{"formula": "tin atom replacing aluminum at the Σ3 [1-10](112) symmetric tilt grain boundary in NiAl of CsCl type", "case": "one solute atom per 0.80 nm²", "xc": "RPBE", "remark": "not checked against measurements", "segregation energy from a substitutional site in bulk NiAl (negative if bound) (most stable site) [eV]": -0.31}